formula  symmetry  method  reflectance at a wavelength of 450 nm [%]  reflectance at a wavelength of 550 nm [%]  reflectance at a wavelength of 633 nm [%]  reflectance at a wavelength of 650 nm [%]
MgIn4  P4/mmm  r²SCAN  90  91  91  91
Cr3Si-type Mo₃Sn  -  r²SCAN  60  62  58  58
ZrSnSe₂  R-3m  r2SCAN+rVV10  45  51  46  44
Ba₂Pt₂Cu  Immm  r²SCAN  40  41  46  47
SrAg₂P₂  I4/mmm  r²SCAN  40  44  40  40
CaLaNiPd  Amm2  r²SCAN  51  53  51  50
La2Ga2Se  R-3m  r2SCAN+rVV10  40  46  46  46
Ni2RhTe4  P-1  r²SCAN  48  51  53  53
La₅Sn₃O  P6₃/mcm  r²SCAN  42  48  43  42
CaPdCd2  Pnma  r²SCAN  49  63  69  69
La₂Ni₄InGa  P-3m1  r²SCAN  44  54  57  56
Ba₄PtCu₃  Pmm2  r²SCAN  41  45  49  50
Hf₂CrIr  Fm-3m  r²SCAN  50  52  51  51
La₂Rh₃PtGa₄  P-4m2  r²SCAN  54  54  48  49
La₂Ni₃InGe₄  P-4m2  r²SCAN  46  49  47  47
Nb₂Fe₃Ir  P6₃/mmc  r²SCAN  56  60  61  62